Simulation summary

In6Cu6La in C2/m, tin at the indium position (Sn_In) (site 2 of 3), 1 out of 12 | PET-OMAD-S (machine-learned potential) | substitution energy -0.07 eV
Al3ZnAg4La2 in C222, silicon at the aluminum position (Si_Al) (4-fold site), 1 out of 9 | optPBE-vdW (remark: doubtful: it includes the strain energy of another functional's geometry) | substitution energy 0.12 eV
chalcopyrite AgAlS2 in I-42d, Re substituting for Ag, 1 in 8 | r2SCAN meta-GGA | substitution energy 4.59 eV
caesium silver indium chloride (Cs2AgInCl6) in I4/mmm, tellurium at the chlorine position (Te_Cl), 1 out of 18 | r2SCAN+D4 | substitution energy 3.38 eV
ordered Sn0.5Ge0.0625Si0.4375 in P-4, indium at the tin position (In_Sn) (site 2 of 4), 1 out of 16 | DFT (PBEsol) | substitution energy 0.25 eV
GaSc2Y2N5 in R3m, zirconium at the scandium position (Zr_Sc) (site 2 of 2), 1 out of 6 | r2SCAN+rVV10 (remark: doubtful: it includes the strain energy of another functional's geometry) | substitution energy -0.16 eV
InCdAsS in R3m, zinc at the cadmium position (Zn_Cd), 1 out of 7 | r2SCAN meta-GGA | substitution energy -0.03 eV
chalcopyrite silver aluminum ditelluride, lead at the silver position (Pb_Ag), 1 out of 8 | r2SCAN+rVV10 (remark: doubtful: it includes the strain energy of another functional's geometry) | substitution energy 1.85 eV
LT-PtTiGe, chromium at the germanium position (Cr_Ge), 1 out of 8 | SevenNet-0+D3(BJ) (machine-learned potential) | substitution energy 2.56 eV
Ir2Si in Pnma, tin at the silicon position (Sn_Si), 1 out of 8 | r2SCAN meta-GGA | substitution energy 2.31 eV
diarsenic tritelluride (As2Te3) in P-1, bismuth at the tellurium position (Bi_Te) (6-fold site), 1 out of 21 | SCAN+rVV10 | substitution energy 0.83 eV
CsCl-type MnNi, platinum at the manganese position (Pt_Mn), 1 out of 16 | DFT (PBEsol) | substitution energy -0.81 eV
GaPSSe3 in P1, tellurium at the sulfur position (Te_S), 1 out of 6 | MACE-MPA-0 (machine-learned potential) | substitution energy 0.58 eV
β-zirconium monosilicide, tin at the silicon position (Sn_Si), 1 out of 12 | DFT (PBEsol) | substitution energy 1.57 eV
SrRuO3 in I4/mcm, Ge substituting for O (6-fold site), 1 in 24 | r2SCAN meta-GGA | substitution energy 6.78 eV
TiTaV2Ge2 in P4mm, Zr substituting for Ta, 1 in 4 | DFT (PBEsol) | substitution energy -0.81 eV